DFT results

Q: What does r²SCAN give for a (0 1 0) slab of orthorhombic CsKAl₆O₄N₄ [C222] (remark: may be polar)?
A: The surface energy is 2.08 J/m2.

Q: What does r²SCAN give for a (2 1 1) slab of orthorhombic ZrMnFe [Imma]?
A: The surface energy is 2.10 J/m2.

Q: What does r2SCAN+rVV10 give for a (0001) slab of trigonal GaAlSe₃ [P31c] (remark: may be polar)?
A: The surface energy is 0.20 J/m2.

Task: estimate the r²SCAN result for a (1 0 0) slab of argyrodite (Ag₈GeS₆).
Answer: surface energy 0.29 J/m2